DFT results

CoAu3Al6 (P3m1) by BEEF-vdW => density of electronic states g(E) within roughly 0.4 eV on either side of the Fermi level 0.271 states/eV per atom
SnGe11 (R3), As substituting for Ge (site 2 of 7), 1 in 44 by N12 => density of electronic states g(E) within roughly 0.4 eV on either side of the Fermi level 0.149 states/eV per atom
Sc5Ga2Te (Fmmm), neutral Ga vacancy, 32-atom cell by hybrid DFT (HSE06) => density of electronic states g(E) within roughly 0.4 eV on either side of the Fermi level 0.825 states/eV per atom
cubic HfTiCr₄ (F4̄3m), neutral Cr on the Ti site (Cr_Ti), 24-site supercell by SCAN+rVV10 => density of electronic states g(E) within roughly 0.4 eV on either side of the Fermi level 0.691 states/eV per atom
monoclinic Ru₆Al₅P (C2/m), Zn substituting for Al (Zn_Al) (site 2 of 3), substituted fraction x = 1/10 by DFT (PBEsol) => density of electronic states g(E) within roughly 0.4 eV on either side of the Fermi level 0.632 states/eV per atom
tetragonal CaSi₃ (I4/mmm), Sc substituting for Ca (Sc_Ca) (17-fold site), substituted fraction x = 1/16 by hybrid DFT (HSE06) => density of electronic states g(E) within roughly 0.4 eV on either side of the Fermi level 0.283 states/eV per atom
rhombohedral LiIrPb₂O₆ (R3) by DFT (r2SCAN) => density of electronic states g(E) within roughly 0.4 eV on either side of the Fermi level 0.366 states/eV per atom
cubic Pd₆Cu₂B (Fm3̄m) by hybrid DFT (HSE06) (remark: doubtful) => density of electronic states g(E) within roughly 0.4 eV on either side of the Fermi level 0.294 states/eV per atom
orthorhombic La₂AgCu (Pmn2₁), Pt substituting for Ag (Pt_Ag), substituted fraction x = 1/8 by DFT (r2SCAN) => density of electronic states g(E) within roughly 0.4 eV on either side of the Fermi level 0.849 states/eV per atom
cubic CaPd₇ (Fm3̄m), neutral missing Ca atom (V_Ca), 32-site supercell by BEEF-vdW => density of electronic states g(E) within roughly 0.4 eV on either side of the Fermi level 1.349 states/eV per atom
monoclinic LaNi₆Cu₆ (C2/m) by HSEsol => density of electronic states g(E) within roughly 0.4 eV on either side of the Fermi level 0.382 states/eV per atom
tetragonal La₂Pt₄InSi₃ (P4̄m2), neutral In on the Pt site (In_Pt) (site 2 of 3), 30-site supercell by hybrid DFT (HSE06) => density of electronic states g(E) within roughly 0.4 eV on either side of the Fermi level 0.379 states/eV per atom
La3Au2Ag3 (P-62m), neutral O interstitial, 24-atom cell by HSEsol => density of electronic states g(E) within roughly 0.4 eV on either side of the Fermi level 0.575 states/eV per atom
tetragonal MgPd₁₄In (P4/mmm), neutral H interstitial defect (Hᵢ), 32-site supercell by DFT (r2SCAN) => density of electronic states g(E) within roughly 0.4 eV on either side of the Fermi level 1.077 states/eV per atom
Pt3TeS2Se3 (P3m1), neutral Se vacancy (site 3 of 3), 36-atom cell by GFN1-xTB (tight binding) => density of electronic states g(E) within roughly 0.4 eV on either side of the Fermi level 0.368 states/eV per atom
tetragonal W₄CoCuAl₁₀ (P4/mmm), Mo substituting for W (Mo_W) (next to 8 Al and 4 Co), with 25% molybdenum by DFT (r2SCAN) => density of electronic states g(E) within roughly 0.4 eV on either side of the Fermi level 0.256 states/eV per atom, DOS spin polarization near E_F -45.82 %, cell spin magnetic moment 1.929 μ_B, maximum local spin moment 1.756 μ_B
InPd4Sb3 (Imm2) by r2SCAN+SOC => density of electronic states g(E) within roughly 0.4 eV on either side of the Fermi level 0.420 states/eV per atom
Sr2Cu (Pnma) by DFT (PBEsol) => density of electronic states g(E) within roughly 0.4 eV on either side of the Fermi level 0.821 states/eV per atom, Hill shear modulus 10.61 GPa, E_VRH 26.35 GPa, ν (Hill average) 0.241, longitudinal wave speed c_L in a polycrystal 2.913 km/s, aggregate shear-wave velocity V_S 1.701 km/s
tetragonal ScPt₅P (P4/mmm) by HSEsol => density of electronic states g(E) within roughly 0.4 eV on either side of the Fermi level 0.148 states/eV per atom
Zr8Ga2BC (P422) by LAK => density of electronic states g(E) within roughly 0.4 eV on either side of the Fermi level 0.904 states/eV per atom
cubic Ca₂Rh₆B (Fm3̄m) by hybrid DFT (HSE06) => density of electronic states g(E) within roughly 0.4 eV on either side of the Fermi level 0.525 states/eV per atom
A15 Nb₃Al (Pm3̄n), Be substituting for Al (Be_Al), substituted fraction x = 1/8 by MS1 => density of electronic states g(E) within roughly 0.4 eV on either side of the Fermi level 1.199 states/eV per atom
rhombohedral Sb₁₀Se₃ (R3̄m), neutral missing Sb atom (V_Sb) (site 2 of 5), 52-site supercell by rVV10 => density of electronic states g(E) within roughly 0.4 eV on either side of the Fermi level 0.258 states/eV per atom
monoclinic FeCuPd₈Pt (Cm) by AM05 => density of electronic states g(E) within roughly 0.4 eV on either side of the Fermi level 1.136 states/eV per atom, DOS spin polarization near E_F -12.25 %, maximum local spin moment 3.275 μ_B
cubic NbCo₅ (F4̄3m), neutral B interstitial defect (Bᵢ), 24-site supercell by DFT (r2SCAN) => density of electronic states g(E) within roughly 0.4 eV on either side of the Fermi level 0.967 states/eV per atom, DOS spin polarization near E_F -51.44 %, cell spin magnetic moment 26.59 μ_B, maximum local spin moment 1.787 μ_B
rhombohedral SrPtAl₂ (R3̄m), neutral Pt on the Al site (Pt_Al), 32-site supercell by DFT (r2SCAN) => density of electronic states g(E) within roughly 0.4 eV on either side of the Fermi level 0.481 states/eV per atom
Sn2Pt3S3Se7 (P3m1), In substituting for Sn (next to 6 Se), 1 in 6 by TM => density of electronic states g(E) within roughly 0.4 eV on either side of the Fermi level 0.197 states/eV per atom
hexagonal Ti₂AlO (P6₃/mmc), neutral missing O atom (V_O), 32-site supercell by DFT (PBEsol) => density of electronic states g(E) within roughly 0.4 eV on either side of the Fermi level 0.596 states/eV per atom
hexagonal Mg₄IrPtSi₂ (P6̄m2), neutral missing Pt atom (V_Pt), 32-site supercell by DFT (PBEsol) => density of electronic states g(E) within roughly 0.4 eV on either side of the Fermi level 0.224 states/eV per atom
tetragonal VWO₄ (I4₁md) by DFT (r2SCAN) => density of electronic states g(E) within roughly 0.4 eV on either side of the Fermi level 0.357 states/eV per atom
monoclinic Sc₄CN (P2/m), neutral N interstitial (Nᵢ), 24-site supercell by HISS => density of electronic states g(E) within roughly 0.4 eV on either side of the Fermi level 0.475 states/eV per atom
rhombohedral Ge₁₄Sb₂Se₁₉ (R3), far configuration by DFT (LDA) => density of electronic states g(E) within roughly 0.4 eV on either side of the Fermi level 0.408 states/eV per atom